Simulation summary

Crystal  Symmetry  Case  Functional  Result
(110)-oriented tetragonal Mn2CoNi surface  P4/mmm  8.1 Å film  PBEsol  mean NN distance 2.386 Å; extent of the slab's atomic coordinates along the surface normal 6.117 Å; minimum nearest-neighbour distance 2.305 Å
hcp Ru  P63/mmc  (0001) surface, 10.7 Å film  PBE  mean NN distance 2.612 Å; extent of the slab's atomic coordinates along the surface normal 8.455 Å; minimum nearest-neighbour distance 2.597 Å
(100)-oriented tetragonal Si3CGe2 surface  I-4m2  9.1 Å film  PBEsol  mean NN distance 2.146 Å; extent of the slab's atomic coordinates along the surface normal 8.570 Å; minimum nearest-neighbour distance 1.852 Å
(010)-oriented monoclinic In2GaAl2P5 surface  Cm  4.0 Å film  PBEsol  mean NN distance 2.336 Å; extent of the slab's atomic coordinates along the surface normal 2.654 Å; minimum nearest-neighbour distance 2.285 Å
CuScSe2  I-42d  (110) surface, 8.0 Å film  PBEsol  mean NN distance 2.398 Å; extent of the slab's atomic coordinates along the surface normal 5.700 Å; minimum nearest-neighbour distance 2.328 Å
(100)-oriented orthorhombic InGaP2 surface  Pmn21  8.0 Å film  PBEsol  mean NN distance 2.374 Å; extent of the slab's atomic coordinates along the surface normal 6.648 Å; minimum nearest-neighbour distance 2.299 Å
(100)-oriented perovskite NaSbO3 surface  -  11.0 Å film  r2SCAN  mean NN distance 2.007 Å; extent of the slab's atomic coordinates along the surface normal 10.68 Å; minimum nearest-neighbour distance 1.863 Å
(11-20)-oriented rhombohedral AuSbTe2 surface  R3m  8.3 Å film  PBE  mean NN distance 2.741 Å; extent of the slab's atomic coordinates along the surface normal 8.543 Å; minimum nearest-neighbour distance 2.616 Å
Co  -  (110) surface slab, about 8 Å thick, with Cu for the outermost Co  PBE  mean NN distance 2.461 Å; thickness d from the bottommost to the topmost atom 6.266 Å; shortest interatomic distance between a substituted site and the remainder of the film 2.506 Å
(11-20)-oriented rhombohedral Cd4SeTe3 surface  R3m  6.9 Å film  PBE  mean NN distance 2.754 Å; extent of the slab's atomic coordinates along the surface normal 5.109 Å; minimum nearest-neighbour distance 2.620 Å
(001)-oriented scheelite-type HfSiO4 surface  -  5.3 Å film  PBE  mean NN distance 1.739 Å; extent of the slab's atomic coordinates along the surface normal 4.297 Å; minimum nearest-neighbour distance 1.669 Å
(11-20)-oriented hexagonal CaEu surface  P-6m2  5.8 Å film  PBE  mean NN distance 3.792 Å; extent of the slab's atomic coordinates along the surface normal 4.020 Å; minimum nearest-neighbour distance 3.777 Å